Calculated properties

Crystal & Space group & System & Functional & Remark & Result \\
\hline
monoclinic HfO2 & - & (In_{Hf}–In_{Hf}) defect complex, lowest-energy structure taken separately for each charge & DD-r²SCAN & the pair may not be bound; not checked against measurements & relaxation volume (charge -2, Fermi level at the valence band top) 8.6 Å³; relaxation volume (charge -2, Fermi level at the conduction band bottom) 6.1 Å³; slope of the formation energy with tensile biaxial strain in the (001) plane (charge -2, Fermi level at the valence band top) -147 meV/%; slope of the formation energy with tensile strain under uniaxial stress along [100] (charge -2, Fermi level at the valence band top) -125 meV/% \\
monoclinic O2Zr & - & (Sr_{Zr}–F_{i}) defect complex, lowest-energy structure taken separately for each charge & DD-r²SCAN & not checked against measurements & relaxation volume (charge -3, Fermi level at the valence band top) 19.1 Å³; relaxation volume (charge -3, Fermi level at the conduction band bottom) 18.1 Å³; slope of the formation energy with tensile biaxial strain in the (001) plane (charge -3, Fermi level at the valence band top) -262 meV/%; slope of the formation energy with tensile strain under uniaxial stress along [100] (charge -3, Fermi level at the valence band top) -168 meV/% \\
sapphire (Al2O3) & - & (Y_{Al}–O_{i}) defect complex, lowest-energy structure taken separately for each charge & DD-r²SCAN & not checked against measurements & relaxation volume (charge 0) 22.6 Å³; slope of the formation energy with tensile biaxial strain in the (001) plane (charge 0) -736 meV/%; slope of the formation energy with tensile strain under uniaxial stress along [100] (charge 0, minimum over orientations) -393 meV/%; slope of the formation energy with tensile strain under uniaxial stress along [100] (charge 0, maximum over orientations) -161 meV/% \\
4H-CSi & P6_3mc, hexagonal & vanadium atom occupying a silicon lattice site complexed with a carbon vacancy, lowest-energy structure taken separately for each charge & DD-r²SCAN & not checked against measurements & relaxation volume (charge +1, Fermi level at the valence band top) 0.4 Å³; relaxation volume (charge +1, Fermi level at the conduction band bottom) 0.8 Å³; slope of the formation energy with tensile biaxial strain in the (001) plane (charge +1, Fermi level at the valence band top) -70 meV/%; slope of the formation energy with tensile strain under uniaxial stress along [100] (charge +1, Fermi level at the valence band top) -28 meV/% \\